| crystal | case | theory | remark | min. E_f over sites (charge state +1) [eV] | ΔEf(q = -1) at the lowest-energy site, with q = -1 limited to the hydride [eV] |
|---|---|---|---|---|---|
| H interstitial in amorphous InGaZnO4 | 168-atom cell, configuration 2, Fermi energy at the conduction band edge, ½H2 reference | r2SCAN | a learned potential made the glass; not checked against measurements | -1.16 | 0.76 |